Computed values

a vacuum-separated HfO2 (011) slab containing 8 cation planes and constructed from the non-centrosymmetric orthorhombic structure (space group Pca2_1) (polar axis [001], positive face: F⁻ added, negative face: O → F, 2 each per 37 Å²) was studied in r2SCAN+rVV10 (remark: not checked against measurements; it may have no barrier to the lower form; only metastable), where its interlayer separation Δz between cation planes 7 and 8 (plane 1 at the positive polar surface) equals 1.713 Å.

a T-phase (P42/nmc) ZrO2 (100) film with 8 layers of metal ions and vacuum on both sides (indexing cell 3.6 Å × 3.6 Å × 5.2 Å, HF uptake of 3 per 37 Å² per side) was studied in r2SCAN+rVV10 (remark: not checked against measurements; it may have no barrier to the lower form; sensitive to the arrangement of H; only metastable), where its separation of cation layers 7 and 8 (layer 1 at the face with the higher vacuum level) equals 1.696 Å.